{"compound": "Mg2La2ZnCdIn2", "space_group": "P-4m2, #115", "method": "BLYP", "remark": "doubtful: it includes the strain energy of another functional's geometry", "energy of mixing from MgLaZnIn and MgLaCdIn in the F-43m structure [meV/atom]": 0.349}